r²SCAN+D3(BJ)-ATM gives FrTl2NbS4 (I-42m, No. 121) (remark: doubtful: it includes the strain energy of another functional's geometry) a formation energy of -1.04 eV/atom. In the lab, FeAl2 (P-1) shows a formation enthalpy of -81.46 kJ/mol, or -0.2814 eV/atom (298 K). hybrid DFT (HSE06) predicts that MoSi2-type FeAl2 (I4/mmm) (remark: doubtful: it includes the strain energy of another functional's geometry) has a formation energy of -0.08 eV/atom. DFT-PBEsol predicts that SrGa4O7 (C2/c) has a formation energy of -2.14 eV/atom. DFT-PBEsol gives MgCdTe2 (Pm, No. 6) a formation energy of -0.55 eV/atom. PET-OMAD-S (machine-learned potential) gives LiInCu4 (F-43m, No. 216) a formation energy of -0.09 eV/atom. DFT (r2SCAN) gives CaIrSn (P4/nmm) a formation energy of -0.61 eV/atom. r²SCAN+D3(BJ) predicts that In2Br5Cl (P1, No. 1) has a formation energy of -1.26 eV/atom. DFT (r2SCAN) predicts that Mg4RhAu (P4/mmm, No. 123) has a formation energy of -0.44 eV/atom. vdW-DF-C09 gives CaSc2Te3 (P-3m1, No. 164) a formation energy of -1.37 eV/atom. DFT-PBEsol predicts that antiperovskite Lu3InN (Pm-3m) has a formation energy of -1.07 eV/atom. PET-MAD-S 1.6 (machine-learned potential) predicts that CsCaAt3 (P63/mmc, No. 194) has a formation energy of -1.74 eV/atom. TM gives Cs2Al2Sb2S (C2/m) a formation energy of -0.66 eV/atom. vdW-DF3-opt1 gives SrPtAl3 (I4mm, No. 107) a formation energy of -0.71 eV/atom. DFT-PBEsol gives Li2BaSrP2 (Imm2, No. 44) a formation energy of -0.97 eV/atom. optB88-vdW predicts that Li4CaBi2 (R-3m, No. 166) has a formation energy of -0.71 eV/atom. DFT-PBEsol predicts that Na2AlGaSe4 (I-4, No. 82) has a formation energy of -0.92 eV/atom. DFT (LDA) gives Ca2RuH6 (Fm-3m, No. 225) a formation energy of -0.80 eV/atom. DFT (LDA) predicts that K5AgO2Po (P4/mmm) has a formation energy of -1.08 eV/atom. hybrid DFT (HSE06) gives YTiSi (P4/nmm, No. 129) a formation energy of -0.74 eV/atom. r²SCAN+D3(BJ)-ATM predicts that Sr2ScSbO6 (R-3, No. 148) has a formation energy of -3.02 eV/atom. PET-OMat-S (machine-learned potential) gives LaPtAlSi2 (I4mm, No. 107) a formation energy of -0.84 eV/atom. DFT-PBEsol predicts that Mo2CSi (Pmn21) has a formation energy of -0.16 eV/atom. SOGGA gives SnV3C2Ge2 (Pmm2, No. 25) a formation energy of 0.49 eV/atom. hybrid DFT (HSE06) gives TiNbAl4 (F-43m, No. 216) a formation energy of -0.37 eV/atom.